crystal, space group, method, result
Ti3Ir2Si3, Cmcm, r2SCAN meta-GGA, average volume of titanium atoms by Bader partitioning 10.6 Å³; average volume of iridium atoms by Bader partitioning 22.3 Å³; average volume of silicon atoms by Bader partitioning 14.1 Å³
cesium rubidium potassium hydride Cs4Rb3KH8, #166, r2SCAN+rVV10, average volume of cesium atoms by Bader partitioning 41.4 Å³; average volume of rubidium atoms by Bader partitioning 31.8 Å³; average volume of potassium atoms by Bader partitioning 25.4 Å³; average volume of hydrogen atoms by Bader partitioning 20.4 Å³
intermetallic YSc3Mg2, #123, r2SCAN meta-GGA, average volume of yttrium atoms by Bader partitioning 25.7 Å³; average volume of scandium atoms by Bader partitioning 22.4 Å³; average volume of magnesium atoms by Bader partitioning 28.2 Å³
potassium sodium lithium selenide K2NaLiSe2, #72, r2SCAN+rVV10, average volume of potassium atoms by Bader partitioning 23.2 Å³; average volume of sodium atoms by Bader partitioning 9.5 Å³; average volume of lithium atoms by Bader partitioning 4.0 Å³; average volume of selenium atoms by Bader partitioning 48.5 Å³
SnSiSe3, #162, r2SCAN+rVV10, average volume of tin atoms by Bader partitioning 20.6 Å³; average volume of silicon atoms by Bader partitioning 10.6 Å³; average volume of selenium atoms by Bader partitioning 32.2 Å³
HfCo3Al2, P-3m1, r2SCAN meta-GGA, average volume of hafnium atoms by Bader partitioning 12.4 Å³; average volume of cobalt atoms by Bader partitioning 17.2 Å³; average volume of aluminum atoms by Bader partitioning 6.8 Å³
scandium tin sulfide Sc2SnS, #166, r2SCAN meta-GGA, average volume of scandium atoms by Bader partitioning 11.8 Å³; average volume of tin atoms by Bader partitioning 34.9 Å³; average volume of sulfur atoms by Bader partitioning 24.5 Å³
BaRhGa6, P4/mmm, r2SCAN meta-GGA, average volume of barium atoms by Bader partitioning 25.2 Å³; average volume of rhodium atoms by Bader partitioning 20.8 Å³; average volume of gallium atoms by Bader partitioning 18.8 Å³
intermetallic Sc3Mg, #123, r2SCAN meta-GGA, average volume of scandium atoms by Bader partitioning 21.5 Å³; average volume of magnesium atoms by Bader partitioning 28.0 Å³
ytterbium tin fluoride YbSnF6, #148, r2SCAN meta-GGA, average volume of ytterbium atoms by Bader partitioning 14.5 Å³; average volume of tin atoms by Bader partitioning 10.3 Å³; average volume of fluorine atoms by Bader partitioning 17.8 Å³
intermetallic Y3Pd4In4, #71, r2SCAN meta-GGA, average volume of yttrium atoms by Bader partitioning 16.6 Å³; average volume of palladium atoms by Bader partitioning 25.1 Å³; average volume of indium atoms by Bader partitioning 22.2 Å³
LaTa2O5N, #4, r2SCAN meta-GGA, average volume of lanthanum atoms by Bader partitioning 18.0 Å³; average volume of tantalum atoms by Bader partitioning 9.4 Å³; average volume of oxygen atoms by Bader partitioning 13.2 Å³; average volume of nitrogen atoms by Bader partitioning 15.1 Å³
CsNaHfBr6, P-31c, r2SCAN+rVV10, average volume of cesium atoms by Bader partitioning 39.7 Å³; average volume of sodium atoms by Bader partitioning 9.3 Å³; average volume of hafnium atoms by Bader partitioning 12.5 Å³; average volume of bromine atoms by Bader partitioning 41.5 Å³
V6Ga7, Cm, r2SCAN meta-GGA, average volume of vanadium atoms by Bader partitioning 12.0 Å³; average volume of gallium atoms by Bader partitioning 16.7 Å³
KEuHgBi, F-43m, r2SCAN+rVV10, average volume of potassium atoms by Bader partitioning 19.6 Å³; average volume of europium atoms by Bader partitioning 24.1 Å³; average volume of mercury atoms by Bader partitioning 36.3 Å³; average volume of bismuth atoms by Bader partitioning 48.5 Å³
FeAsS, P21/c, r2SCAN meta-GGA, average volume of iron atoms by Bader partitioning 9.7 Å³; average volume of arsenic atoms by Bader partitioning 16.7 Å³; average volume of sulfur atoms by Bader partitioning 16.2 Å³